PdCrSbO6 (P42nm); Boltzmann equation in r²SCAN+U (remark: without scattering by spins); ratio of maximum to minimum directional lattice thermal conductivity at room temperature from the Boltzmann transport equation with r2SCAN+U: 1.47; lowest directional κL at room temperature (r2SCAN+U, phonon BTE): 25.15 W/mK; average lattice thermal conductivity at room temperature (r2SCAN+U): 29.1 W/mK
BaHo2NiO5 (Immm); Boltzmann equation in r²SCAN+U (remark: without scattering by spins); ratio of maximum to minimum directional lattice thermal conductivity at room temperature from the Boltzmann transport equation with r2SCAN+U: 1.45; lowest directional κL at room temperature (r2SCAN+U, phonon BTE): 2.78 W/mK; average lattice thermal conductivity at room temperature (r2SCAN+U): 3.46 W/mK
wolframite-type MnMoO4 (P2/c); Boltzmann equation in r²SCAN+U (remark: without scattering by spins); ratio of maximum to minimum directional lattice thermal conductivity at room temperature from the Boltzmann transport equation with r2SCAN+U: 2.62; lowest directional κL at room temperature (r2SCAN+U, phonon BTE): 2.72 W/mK; orientation-averaged phonon thermal conductivity at room temperature from r²SCAN+U Boltzmann transport calculations: 4.76 W/mK
MgFeGe2O6 (C2/c); Boltzmann equation in r²SCAN+U (remark: without scattering by spins); ratio of maximum to minimum directional lattice thermal conductivity at room temperature from the Boltzmann transport equation with r2SCAN+U: 1.63; smallest eigenvalue of the κ_lat tensor (r2SCAN+U, T = 300 K): 8.45 W/mK; orientation-averaged phonon thermal conductivity at room temperature from r²SCAN+U Boltzmann transport calculations: 10.32 W/mK
Ag11V6O26 (P-1); Boltzmann equation in r²SCAN+U (remark: without scattering by spins); ratio of maximum to minimum directional lattice thermal conductivity at room temperature from the Boltzmann transport equation with r2SCAN+U: 1.60; lowest directional κL at room temperature (r2SCAN+U, phonon BTE): 1.08 W/mK; average lattice thermal conductivity at room temperature (r2SCAN+U): 1.34 W/mK
CrOF (Pmn21); Boltzmann equation in r²SCAN+U (remark: without scattering by spins); ratio of maximum to minimum directional lattice thermal conductivity at room temperature from the Boltzmann transport equation with r2SCAN+U: 1.64; lowest directional κL at room temperature (r2SCAN+U, phonon BTE): 17.54 W/mK; orientation-averaged phonon thermal conductivity at room temperature from r²SCAN+U Boltzmann transport calculations: 21.37 W/mK; r2SCAN+U direction-averaged lattice thermal conductivity κL for 50 nm grains at room temperature: 11.1 W/mK
In3CrO6 (R-3); Boltzmann equation in r²SCAN+U (remark: without scattering by spins); ratio of maximum to minimum directional lattice thermal conductivity at room temperature from the Boltzmann transport equation with r2SCAN+U: 1.18; lowest directional κL at room temperature (r2SCAN+U, phonon BTE): 12.36 W/mK; average lattice thermal conductivity at room temperature (r2SCAN+U): 13.86 W/mK
CoTi2O2(PO4)2 (P21/c); Boltzmann equation in r²SCAN+U (remark: without scattering by spins); ratio of maximum to minimum directional lattice thermal conductivity at room temperature from the Boltzmann transport equation with r2SCAN+U: 1.32; lowest directional κL at room temperature (r2SCAN+U, phonon BTE): 4.18 W/mK; orientation-averaged phonon thermal conductivity at room temperature from r²SCAN+U Boltzmann transport calculations: 4.74 W/mK; r2SCAN+U direction-averaged lattice thermal conductivity κL for 20 nm grains at room temperature: 2.57 W/mK
Ba3CoTa2O9 (P-3m1); Boltzmann equation in r²SCAN+U (remark: without scattering by spins); ratio of maximum to minimum directional lattice thermal conductivity at room temperature from the Boltzmann transport equation with r2SCAN+U: 1.21; smallest eigenvalue of the κ_lat tensor (r2SCAN+U, T = 300 K): 4.86 W/mK; orientation-averaged phonon thermal conductivity at room temperature from r²SCAN+U Boltzmann transport calculations: 5.54 W/mK
Mn2VO5 (C2/c); Boltzmann equation in r²SCAN+U (remark: without scattering by spins); ratio of maximum to minimum directional lattice thermal conductivity at room temperature from the Boltzmann transport equation with r2SCAN+U: 1.87; lowest directional κL at room temperature (r2SCAN+U, phonon BTE): 2.61 W/mK; orientation-averaged phonon thermal conductivity at room temperature from r²SCAN+U Boltzmann transport calculations: 3.62 W/mK; r2SCAN+U direction-averaged lattice thermal conductivity κL for 50 nm grains at room temperature: 2.7 W/mK
Cu2Al6O5(BO3)4 (Cm); Boltzmann equation in r²SCAN+U (remark: without scattering by spins); ratio of maximum to minimum directional lattice thermal conductivity at room temperature from the Boltzmann transport equation with r2SCAN+U: 1.29; lowest directional κL at room temperature (r2SCAN+U, phonon BTE): 3.59 W/mK; average lattice thermal conductivity at room temperature (r2SCAN+U): 4.20 W/mK
Cd2Mn3O8 (C2/m); Boltzmann equation in r²SCAN+U (remark: without scattering by spins); ratio of maximum to minimum directional lattice thermal conductivity at room temperature from the Boltzmann transport equation with r2SCAN+U: 1.51; smallest eigenvalue of the κ_lat tensor (r2SCAN+U, T = 300 K): 8.29 W/mK; orientation-averaged phonon thermal conductivity at room temperature from r²SCAN+U Boltzmann transport calculations: 10.38 W/mK
Sr2CuTeO6 (I4/m); Boltzmann equation in r²SCAN+U (remark: without scattering by spins); ratio of maximum to minimum directional lattice thermal conductivity at room temperature from the Boltzmann transport equation with r2SCAN+U: 1.27; smallest eigenvalue of the κ_lat tensor (r2SCAN+U, T = 300 K): 2.44 W/mK; orientation-averaged phonon thermal conductivity at room temperature from r²SCAN+U Boltzmann transport calculations: 2.88 W/mK
zircon-type GdVO4; Boltzmann equation in r²SCAN+U (remark: without scattering by spins); ratio of maximum to minimum directional lattice thermal conductivity at room temperature from the Boltzmann transport equation with r2SCAN+U: 1.24; smallest eigenvalue of the κ_lat tensor (r2SCAN+U, T = 300 K): 7.50 W/mK; orientation-averaged phonon thermal conductivity at room temperature from r²SCAN+U Boltzmann transport calculations: 8.08 W/mK [experimental value: thermal conductivity = 9.9 W/(m K) (zircon, single crystal, along a, 300 K, undoped)]
Ni2SiO4 spinel; Boltzmann equation in r²SCAN+U (remark: without scattering by spins); ratio of maximum to minimum directional lattice thermal conductivity at room temperature from the Boltzmann transport equation with r2SCAN+U: 1.00; lowest directional κL at room temperature (r2SCAN+U, phonon BTE): 28.49 W/mK; orientation-averaged phonon thermal conductivity at room temperature from r²SCAN+U Boltzmann transport calculations: 28.49 W/mK
ScCrO4 (Cmm2); Boltzmann equation in r²SCAN+U (remark: without scattering by spins); ratio of maximum to minimum directional lattice thermal conductivity at room temperature from the Boltzmann transport equation with r2SCAN+U: 1.41; lowest directional κL at room temperature (r2SCAN+U, phonon BTE): 5.14 W/mK; orientation-averaged phonon thermal conductivity at room temperature from r²SCAN+U Boltzmann transport calculations: 5.87 W/mK; r2SCAN+U direction-averaged lattice thermal conductivity κL for 20 nm grains at room temperature: 3.74 W/mK